Calculated properties

crystal; space group; case; theory; vacuum work function [eV]
Co4RuSi5; P4/mmm, #123; (110) facet, 8.0 Å film; DFT-PBEsol; 4.80
Pd2Sc2Ca; P4/mbm, #127; (100) facet, 11.7 Å film; DFT-r2SCAN; 3.61
Au5Pd4Sc; P-1, #2; (001) facet, 6.1 Å film; N12; 4.72
YGe; Pnma, #62; (100) facet, 3.9 Å film; r²SCAN+rVV10; 2.73
Al2Ag2Ba; P4/nmm, #129; (100) facet, 6.9 Å film; DFT-HSE06; 3.12
Ga2In2Ba; I4/mmm, #139; (100) facet, 9.5 Å film; DFT-PBEsol; 3.75
ZrNi4P2; P42/mnm; (001) surface, 3.5 Å film; DFT-r2SCAN; 4.53
Ni2SnTe2; P63/mmc; sheet, 2 layers; TM; 4.88